{"compound": "WMoS4", "system": "sheet, +2% uniaxial strain in its plane, at right angles to a shortest lattice vector", "method": "hybrid DFT (HSE06)", "ionization energy [eV]": 6.25}
{"compound": "Hf3Se5Te", "system": "2D sheet", "method": "PW91", "ionization energy [eV]": 5.24}
{"compound": "WMoSe4", "system": "sheet, -1% biaxial strain in its plane", "method": "DFT (PBE)", "ionization energy [eV]": 5.17}
{"compound": "BiSbTe3", "system": "2D sheet, biaxial strain ε∥ = -3%", "method": "HSE06@PBE", "remark": "doubtful: the step to a band edge, which was taken from another method's bands, may not hold here", "ionization energy [eV]": 4.79}
{"compound": "HfS3 (hafnium trisulfide)", "system": "2D sheet", "method": "PW91", "ionization energy [eV]": 6.00}
{"compound": "Pt3TeSSe4", "system": "sheet, +0.8% uniaxial strain along a shortest lattice vector", "method": "SCAN", "remark": "doubtful", "ionization energy [eV]": 5.94}
{"compound": "SnAsSe", "system": "sheet", "method": "PBE+D3(BJ)", "ionization energy [eV]": 5.77}
{"compound": "MoS2 (molybdenum disulphide)", "system": "2D sheet", "method": "DFT-LDA", "ionization energy [eV]": 6.15}
{"compound": "W3MoS8", "system": "2D sheet, uniaxial strain of +2% in the sheet plane, transverse to the shortest primitive vector", "method": "DFT (PBEsol)", "ionization energy [eV]": 5.83}
{"compound": "Sc2Te3 (scandium(III) telluride)", "system": "2D sheet", "method": "DFT (r2SCAN)", "ionization energy [eV]": 5.69}
{"compound": "As4SSe5", "system": "sheet", "method": "rVV10", "ionization energy [eV]": 5.35}
{"compound": "WSSe", "system": "sheet, -2.4% biaxial strain in its plane", "method": "DFT (r2SCAN)", "remark": "doubtful", "ionization energy [eV]": 5.89}
{"compound": "Cd2PCl", "system": "2D sheet", "method": "MS2", "remark": "doubtful", "ionization energy [eV]": 4.62}
{"compound": "ScGe2SbS5", "system": "2D sheet", "method": "TPSS", "remark": "doubtful", "ionization energy [eV]": 6.50}
{"compound": "BiSbSeTe2", "system": "2D sheet", "method": "DFT-LDA", "remark": "doubtful", "ionization energy [eV]": 5.32}
{"compound": "In6TeSSe4", "system": "sheet, +1.6% uniaxial strain in its plane, at right angles to a shortest lattice vector", "method": "DFT (PBEsol)", "remark": "doubtful", "ionization energy [eV]": 5.62}